germanium (Ge), W(Ge) center, at the measured lattice, charge -1, spin 1/2, about D2d symmetry, nucleus: Ge with 4 Ge at 2.45 Å, 8.01 Å from the atom with the most spin, mean of 4 alike | DD-PBE0 on HSE06 geometries (remark: the isotropic part lacks core polarization) | isotropic ⁷³Ge hyperfine constant -0.97 MHz | anisotropic ⁷³Ge hyperfine coupling constant b (A∥ = a + 2b) -0.10 MHz